First-principles data

With PET-MAD, on structures that it relaxed and DFT didn't, we obtain for the (10-12) surface of SrCuGe (P63/mmc) (remark: on (10−12), nearest to Cu and Ge) an energy of NH3's fragments side by side by a learned potential, which relaxed the structures of -1.07 eV.

Calculations on Ca2Sr3As3 (0001) (P63/mcm) with PET-MAD, on structures that it relaxed and DFT didn't (remark: on (0001), N next to Ca and Sr, H to As) yield an energy of NH3's fragments side by side by a learned potential, which relaxed the structures of -0.70 eV.

Calculations on CuBaGeN (001) (P4/nmm) with PET-MAD, on structures that it relaxed and DFT didn't (remark: on (001), nearest to Ba and N) yield an energy of NH3's fragments side by side by a learned potential, which relaxed the structures of -0.38 eV.